Calculated properties

Within r2SCAN, the (010) face of LaRhSi2 (space group Cmcm, #63) (terminated by a half layer of Si, with La beneath) is found to have a work function Φ of 3.80 eV.
Within r2SCAN, the (001) face of Sc2PdCu (space group P4/mmm, #123) (Cu-terminated, with Sc beneath) is found to have a work function Φ of 4.41 eV.
Within r2SCAN, the (010) face of SrPb (space group Cmcm, #63) (Sr-terminated, with Pb beneath) is found to have a work function Φ of 2.18 eV.
The (101) face of SrCu2Ge2 (space group I4/mmm, #139) (Cu-terminated, with Ge beneath) was studied in r2SCAN, where its work function Φ equals 4.86 eV.
Within r2SCAN, the (111) face of B20 FeGe (terminated by a half layer of Fe, with Ge beneath) is found to have a work function Φ of 4.45 eV.
Within r2SCAN, the (0001) face of Ca5Ni15B4 (space group P6_3/mmc, #194) (Ni-terminated, with Ca, 3 Ni and 2 B beneath) is found to have a work function Φ of 3.12 eV.
Within r²SCAN+rVV10, the (001) face of Nd2BiN (space group P4/nmm, #129) (Nd-terminated, with Bi beneath) is found to have a work function Φ of 3.82 eV.
The (110) face of antiperovskite Fe3RhN (terminated by 2 Fe, with FeRhN beneath) was studied in r2SCAN, where its work function Φ equals 3.90 eV.